1. chalcopyrite CdSnP2, temperature: 300, mass of: Sn, mass: 72.6: Boltzmann equation in r2SCAN, with Sn's mass set to 72.6 share of κ_lat due to interband phonon tunnelling at room temperature (r2SCAN, Boltzmann equation, mass substitution on one element) 1.29 %, relative weight of four-phonon processes in the scattering of heat-conducting phonons at room temperature after changing the mass of one atomic species (r2SCAN Boltzmann transport) 14.4 %, phonon MFP at 50% κL accumulation at room temperature from the r2SCAN BTE with the atomic mass of one element modified 319.8 nm, κL along a at room temperature (BTE, r2SCAN, one element's mass modified) 13.27 W m-1 K-1, κL along b at room temperature (r2SCAN, phonon BTE, modified mass for one element) 13.27 W m-1 K-1, c-axis lattice thermal conductivity at room temperature from the Boltzmann transport equation in r2SCAN with the atomic mass of one element altered 13.36 W m-1 K-1
2. sanmartinite (ZnWO4), temperature: 300, mass of: O, mass: 8.0: Boltzmann equation in r2SCAN, with O's mass set to 8 share of κ_lat due to interband phonon tunnelling at room temperature (r2SCAN, Boltzmann equation, mass substitution on one element) 6.83 %, relative weight of four-phonon processes in the scattering of heat-conducting phonons at room temperature after changing the mass of one atomic species (r2SCAN Boltzmann transport) 9.1 %, phonon MFP at 50% κL accumulation at room temperature from the r2SCAN BTE with the atomic mass of one element modified 13.8 nm, κL along a at room temperature (BTE, r2SCAN, one element's mass modified) 4.85 W m-1 K-1, κL along b at room temperature (r2SCAN, phonon BTE, modified mass for one element) 3.11 W m-1 K-1, c-axis lattice thermal conductivity at room temperature from the Boltzmann transport equation in r2SCAN with the atomic mass of one element altered 8.01 W m-1 K-1
3. half-Heusler YPtSb, temperature: 300, mass of: Pt, mass: 58.7: Boltzmann equation in r2SCAN, with Pt's mass set to 58.7 share of κ_lat due to interband phonon tunnelling at room temperature (r2SCAN, Boltzmann equation, mass substitution on one element) 0.75 %, relative weight of four-phonon processes in the scattering of heat-conducting phonons at room temperature after changing the mass of one atomic species (r2SCAN Boltzmann transport) 7.8 %, phonon MFP at 50% κL accumulation at room temperature from the r2SCAN BTE with the atomic mass of one element modified 34.2 nm, κL along a at room temperature (BTE, r2SCAN, one element's mass modified) 8.13 W m-1 K-1, κL along b at room temperature (r2SCAN, phonon BTE, modified mass for one element) 8.13 W m-1 K-1, c-axis lattice thermal conductivity at room temperature from the Boltzmann transport equation in r2SCAN with the atomic mass of one element altered 8.13 W m-1 K-1
4. ordered Hg0.25Cd0.75S (P-43m), temperature: 300, mass of: Hg, mass: 112.4: Boltzmann equation in r2SCAN+rVV10, with Hg's mass set to 112.4 share of κ_lat due to interband phonon tunnelling at room temperature (r2SCAN, Boltzmann equation, mass substitution on one element) 4.94 %, relative weight of four-phonon processes in the scattering of heat-conducting phonons at room temperature after changing the mass of one atomic species (r2SCAN Boltzmann transport) 45.3 %, phonon MFP at 50% κL accumulation at room temperature from the r2SCAN BTE with the atomic mass of one element modified 14.2 nm, κL along a at room temperature (BTE, r2SCAN, one element's mass modified) 2.59 W m-1 K-1, κL along b at room temperature (r2SCAN, phonon BTE, modified mass for one element) 2.59 W m-1 K-1, c-axis lattice thermal conductivity at room temperature from the Boltzmann transport equation in r2SCAN with the atomic mass of one element altered 2.59 W m-1 K-1
5. CaAu2O4 (I4_1/a), temperature: 300, mass of: Au, mass: 40.0: Boltzmann equation in r2SCAN, with Au's mass set to 40 share of κ_lat due to interband phonon tunnelling at room temperature (r2SCAN, Boltzmann equation, mass substitution on one element) 3.27 %, relative weight of four-phonon processes in the scattering of heat-conducting phonons at room temperature after changing the mass of one atomic species (r2SCAN Boltzmann transport) 5.0 %, phonon MFP at 50% κL accumulation at room temperature from the r2SCAN BTE with the atomic mass of one element modified 45.0 nm, κL along a at room temperature (BTE, r2SCAN, one element's mass modified) 12.50 W m-1 K-1, κL along b at room temperature (r2SCAN, phonon BTE, modified mass for one element) 12.50 W m-1 K-1, c-axis lattice thermal conductivity at room temperature from the Boltzmann transport equation in r2SCAN with the atomic mass of one element altered 13.70 W m-1 K-1
6. OsGe (P213), temperature: 300, mass of: Os, mass: 101.1: Boltzmann equation in r2SCAN, with Os's mass set to 101.1 share of κ_lat due to interband phonon tunnelling at room temperature (r2SCAN, Boltzmann equation, mass substitution on one element) 1.47 %, relative weight of four-phonon processes in the scattering of heat-conducting phonons at room temperature after changing the mass of one atomic species (r2SCAN Boltzmann transport) 4.5 %, phonon MFP at 50% κL accumulation at room temperature from the r2SCAN BTE with the atomic mass of one element modified 42.0 nm, κL along a at room temperature (BTE, r2SCAN, one element's mass modified) 10.84 W m-1 K-1, κL along b at room temperature (r2SCAN, phonon BTE, modified mass for one element) 10.84 W m-1 K-1, c-axis lattice thermal conductivity at room temperature from the Boltzmann transport equation in r2SCAN with the atomic mass of one element altered 10.84 W m-1 K-1
7. ZnIn2SnP4 (I-42m), temperature: 300, mass of: P, mass: 74.9: Boltzmann equation in r2SCAN+rVV10, with P's mass set to 74.9 share of κ_lat due to interband phonon tunnelling at room temperature (r2SCAN, Boltzmann equation, mass substitution on one element) 0.67 %, relative weight of four-phonon processes in the scattering of heat-conducting phonons at room temperature after changing the mass of one atomic species (r2SCAN Boltzmann transport) 10.5 %, phonon MFP at 50% κL accumulation at room temperature from the r2SCAN BTE with the atomic mass of one element modified 335.5 nm, κL along a at room temperature (BTE, r2SCAN, one element's mass modified) 22.13 W m-1 K-1, κL along b at room temperature (r2SCAN, phonon BTE, modified mass for one element) 22.13 W m-1 K-1, c-axis lattice thermal conductivity at room temperature from the Boltzmann transport equation in r2SCAN with the atomic mass of one element altered 22.26 W m-1 K-1
8. ordered InAs0.5P0.5 (I-42d), temperature: 300, mass of: In, mass: 70.6: Boltzmann equation in r2SCAN+rVV10, with In's mass set to 70.6 share of κ_lat due to interband phonon tunnelling at room temperature (r2SCAN, Boltzmann equation, mass substitution on one element) 1.17 %, relative weight of four-phonon processes in the scattering of heat-conducting phonons at room temperature after changing the mass of one atomic species (r2SCAN Boltzmann transport) 14.5 %, phonon MFP at 50% κL accumulation at room temperature from the r2SCAN BTE with the atomic mass of one element modified 445.8 nm, κL along a at room temperature (BTE, r2SCAN, one element's mass modified) 23.77 W m-1 K-1, κL along b at room temperature (r2SCAN, phonon BTE, modified mass for one element) 23.77 W m-1 K-1, c-axis lattice thermal conductivity at room temperature from the Boltzmann transport equation in r2SCAN with the atomic mass of one element altered 22.50 W m-1 K-1